Simulation summary

## gas-phase ion-pair formation e⁻ + SbCl2(NEtMe) → SbCl(NEtMe)⁺ + Cl⁻ + e⁻
r2SCAN-D4//ωB97X-D3(BJ) results
remark: not checked against measurements
thermochemical threshold Eth(0 K): 6.57 eV

## interstitial O near the interface of amorphous Al2O3 on amorphous InGaZnO4, 4.1 Å into the amorphous InGaZnO4 from interface 2, bonded to 1 Ga + 1 O + 1 Zn at charge 0, bonded to 1 Al + 2 In + 1 Zn at charge -2
HISS results
remark: one site in one model; a metastable level in HSE06; not converged with the cell's size; its depth differs with its charge; the same calculation in HSE06 missed its lab check
thermodynamic transition level ε(0/-1) relative to the valence band maximum of amorphous InGaZnO₄: 2.32 eV

## alpha-alumina (R-3c), Oᵢ-Hf_Al complex, charge +2, C1 symmetry, local vibrational mode: the only one, mainly a stretch of O-O
r²SCAN results
remark: its lab check passed, but had no case like this
ν_harm(¹⁸O) − ν_harm(¹⁶O) for isotopic substitution of the defect O: -27.3 1/cm
change in harmonic vibrational wavenumber when one ¹⁶O located 1.38 Å from the defect's oxygen is replaced by ¹⁸O: -26.5 1/cm

## α-quartz silica, S_O-Hf_Si complex, charge -1, spin 1/2, about C1 symmetry, nucleus: Si with 3 O at 1.64 to 1.66 Å and 1 S at 2.06 Å, 3.03 Å from the atom with the most spin
PBEsol on HSE06 geometries results
remark: this charge is never the stable one; the isotropic part lacks core polarization
²⁹Si a_iso: -56.1 MHz
b(²⁹Si) (A∥ = a + 2b): -12.4 MHz

## six-coordinate site of α-AlF₃(01-12), reaction Al(OiPr)* + F* + iPrOH(g) → Al(OiPr)2* + HF(g) at a top Al atom (originally bonded to 6 F), 1.92 nm² cell
r2SCAN+rVV10 results
remark: not checked against measurements; a state may be metastable
ΔE_uptake of the ligand: 0.44 eV

## Mo2C (Pbcn), dissolved Be, rich limits set by the pure elements or spontaneous vacancies, ignoring other compounds
RPBE on r2SCAN geometries results
remark: not checked against measurements
equilibrium Ea for interstitial diffusion from the ground-state site, Mo-rich: 2.41 eV
equilibrium Ea for interstitial diffusion from the ground-state site, C-rich: 2.69 eV

## a-Ga-Zn-O (cation ratio Ga:Zn = 5:1), O atom (bonded to 3 Ga; 3.36 Å from the defect) at an O vacancy with one H 2.9 Å away (charge -1; as H on metal; the missing O was bonded to 3 Ga; the metals nearest to the vacant site are Ga at 1.6 Å, Ga at 1.6 Å, Ga at 2.1 Å, Ga at 3.4 Å and Ga at 3.4 Å)
LAK on r2SCAN geometries results
remark: such values missed their lab check; a learned potential made the glass; metals trap two of the electrons
oxygen-17 quadrupolar coupling C_Q: 4.58 MHz

## Co-for-W substitution at the (114)[1-10] symmetric tilt grain boundary in WSi₂ with the C11b structure, most stable site, one solute atom per 0.82 nm²
r²SCAN results
nearest Si neighbor distance of the Co solute: 2.29 angstrom
nearest W neighbor distance of the Co solute: 2.99 angstrom
atoms-in-molecules (AIM) charge of the Co solute atom: -0.48 e
Hirshfeld-partitioned magnetic moment of solute Co: 0.00 Bohr magnetons
volume of the Voronoi polyhedron around the Co solute: 12.7 Å³